First-principles data

a test of r2SCAN's magnetic order (no splitting calculated) run on GeV₄Se₄S₄ (space group F4̄3m) (remark: not an altermagnet) finished: mean altermagnetic splitting in HSE06 = 0.000 eV
a test of r2SCAN+U's magnetic order (no splitting calculated) run on Na2Ni7O14 (space group P-1) (remark: not an altermagnet) finished: mean altermagnetic splitting in HSE06 = 0.000 eV
HSE06 run on orthoferrite FeYO₃ finished: mean altermagnetic splitting in HSE06 = 0.0196 eV
a study of an altermagnet's splitting in HSE06 (with r2SCAN's k-mesh correction) run on BaSr3Y2Os2O12 (space group Pn-3) (remark: from a coarse k-mesh) finished: mean altermagnetic splitting in HSE06 = 0.009 eV
a test of r2SCAN+U's magnetic order (no splitting calculated) run on Ni₃K₂F₈ (space group C2/m) (remark: not an altermagnet) finished: mean altermagnetic splitting in HSE06 = 0.000 eV
a test of r2SCAN+U's magnetic order (no splitting calculated) run on V₄O₇ (space group P1̄) (remark: not an altermagnet) finished: mean altermagnetic splitting in HSE06 = 0.000 eV
a test of r2SCAN+rVV10's magnetic order (no splitting calculated) run on Na₂Cu₂Si₄O₁₁·2H₂O (space group P1̄) (remark: not an altermagnet) finished: mean altermagnetic splitting in HSE06 = 0.000 eV
a test of r2SCAN+U's magnetic order (no splitting calculated) run on V3MoO6 (space group Pna21) (remark: not an altermagnet) finished: mean altermagnetic splitting in HSE06 = 0.000 eV